Simulation summary

1. isolated system of one neutral magnesium atom and one neutral indium atom, lowest state identified, atoms colliding head-on, vs. initial relative kinetic energy: scalar-relativistic Hartree-Fock (remark: not checked against measurements) turning-point distance for a collision energy of 1 eV 2.396 angstrom, turning-point distance for a collision energy of 3 eV 2.046 angstrom, turning-point distance for a collision energy of 10 eV 1.635 angstrom, turning-point distance for a collision energy of 30 eV 1.304 angstrom, turning-point distance for a collision energy of 100 eV 1.012 angstrom, turning-point distance for a collision energy of 300 eV 0.767 angstrom
2. isolated system of one neutral krypton atom and one neutral rhodium atom, lowest state identified, atoms colliding head-on, vs. initial relative kinetic energy: scalar-relativistic LDA (remark: not checked against measurements) turning-point distance for a collision energy of 1000 eV 0.651 angstrom, turning-point distance for a collision energy of 3000 eV 0.4653 angstrom
3. isolated system of one neutral chlorine atom and one neutral vanadium atom, lowest state identified, atoms colliding head-on, vs. initial relative kinetic energy: scalar-relativistic CCSD(T) (remark: not checked against measurements; less sure, as one determinant describes the pair poorly) turning-point distance for a collision energy of 1 eV 1.636 angstrom, turning-point distance for a collision energy of 3 eV 1.566 angstrom, turning-point distance for a collision energy of 10 eV 1.410 angstrom, turning-point distance for a collision energy of 1000 eV 0.4685 angstrom
4. pair of neutral He atoms in vacuum, lowest state identified, atoms colliding head-on, vs. initial relative kinetic energy: scalar-relativistic LDA (remark: the same calculation in r2SCAN missed its lab check on noble gases' repulsion below 80 eV) turning-point distance for a collision energy of 1 eV 1.301 angstrom, turning-point distance for a collision energy of 3 eV 1.049 angstrom, turning-point distance for a collision energy of 10 eV 0.751 angstrom, turning-point distance for a collision energy of 30 eV 0.4663 angstrom, turning-point distance for a collision energy of 100 eV 0.2319 angstrom, turning-point distance for a collision energy of 300 eV 0.1159 angstrom
5. an isolated pair of neutral S and Mn atoms, lowest electronic state found, head-on collision, by centre-of-mass energy: scalar-relativistic ωB97M-V (remark: not checked against measurements) turning-point distance for a collision energy of 1000 eV 0.4657 angstrom, turning-point distance for a collision energy of 3000 eV 0.3083 angstrom
6. isolated system of one neutral gallium atom and one neutral bismuth atom, lowest state identified, atoms colliding head-on, vs. initial relative kinetic energy: scalar-relativistic MP2 (remark: not checked against measurements) turning-point distance for a collision energy of 300 eV 0.931 angstrom
7. an isolated pair of neutral N and Al atoms, lowest electronic state found, head-on collision, by centre-of-mass energy: scalar-relativistic LDA (remark: not checked against measurements) turning-point distance for a collision energy of 1000 eV 0.2966 angstrom, turning-point distance for a collision energy of 3000 eV 0.1673 angstrom
8. isolated system of one neutral oxygen atom and one neutral silver atom, lowest state identified, atoms colliding head-on, vs. initial relative kinetic energy: scalar-relativistic CCSD(T) (remark: not checked against measurements) turning-point distance for a collision energy of 1000 eV 0.4554 angstrom, turning-point distance for a collision energy of 3000 eV 0.2952 angstrom
9. an isolated pair of neutral H and Se atoms, lowest electronic state found, head-on collision, by centre-of-mass energy: scalar-relativistic MP2 (remark: not checked against measurements) turning-point distance for a collision energy of 1 eV 1.038 angstrom, turning-point distance for a collision energy of 3 eV 0.979 angstrom, turning-point distance for a collision energy of 10 eV 0.852 angstrom, turning-point distance for a collision energy of 30 eV 0.681 angstrom, turning-point distance for a collision energy of 100 eV 0.4619 angstrom, turning-point distance for a collision energy of 300 eV 0.2948 angstrom
10. isolated system of one neutral helium atom and one neutral bismuth atom, lowest state identified, atoms colliding head-on, vs. initial relative kinetic energy: scalar-relativistic LDA (remark: not checked against measurements) turning-point distance for a collision energy of 300 eV 0.499 angstrom, turning-point distance for a collision energy of 1000 eV 0.3153 angstrom, turning-point distance for a collision energy of 3000 eV 0.1904 angstrom
11. isolated system of one neutral potassium atom and one neutral arsenic atom, lowest state identified, atoms colliding head-on, vs. initial relative kinetic energy: scalar-relativistic MP2 (remark: not checked against measurements) turning-point distance for a collision energy of 1 eV 2.247 angstrom, turning-point distance for a collision energy of 3 eV 1.982 angstrom, turning-point distance for a collision energy of 10 eV 1.614 angstrom, turning-point distance for a collision energy of 30 eV 1.323 angstrom, turning-point distance for a collision energy of 100 eV 1.029 angstrom, turning-point distance for a collision energy of 300 eV 0.761 angstrom
12. an isolated pair of neutral Ga and Pb atoms, lowest electronic state found, head-on collision, by centre-of-mass energy: scalar-relativistic PBE0 (remark: not checked against measurements; lacks spin-orbit coupling, which matters here) turning-point distance for a collision energy of 1 eV 2.021 angstrom, turning-point distance for a collision energy of 3 eV 1.895 angstrom, turning-point distance for a collision energy of 10 eV 1.672 angstrom, turning-point distance for a collision energy of 30 eV 1.433 angstrom, turning-point distance for a collision energy of 100 eV 1.163 angstrom
13. an isolated pair of neutral Pd and Xe atoms, lowest electronic state found, head-on collision, by centre-of-mass energy: scalar-relativistic CCSD(T) (remark: not checked against measurements; less sure, as one determinant describes the pair poorly) turning-point distance for a collision energy of 300 eV 0.987 angstrom, turning-point distance for a collision energy of 1000 eV 0.725 angstrom
14. an isolated pair of neutral Ni and Zn atoms, lowest electronic state found, head-on collision, by centre-of-mass energy: scalar-relativistic PBE0 (remark: not checked against measurements) turning-point distance for a collision energy of 1000 eV 0.538 angstrom, turning-point distance for a collision energy of 3000 eV 0.3832 angstrom
15. an isolated pair of neutral Sc and Zr atoms, lowest electronic state found, head-on collision, by centre-of-mass energy: scalar-relativistic PBE0 (remark: not checked against measurements) turning-point distance for a collision energy of 1 eV 1.798 angstrom, turning-point distance for a collision energy of 3 eV 1.699 angstrom, turning-point distance for a collision energy of 10 eV 1.527 angstrom, turning-point distance for a collision energy of 30 eV 1.313 angstrom, turning-point distance for a collision energy of 100 eV 1.046 angstrom, turning-point distance for a collision energy of 300 eV 0.810 angstrom
16. isolated system of one neutral silicon atom and one neutral manganese atom, lowest state identified, atoms colliding head-on, vs. initial relative kinetic energy: scalar-relativistic PBE0 (remark: not checked against measurements) turning-point distance for a collision energy of 1000 eV 0.4462 angstrom, turning-point distance for a collision energy of 3000 eV 0.2944 angstrom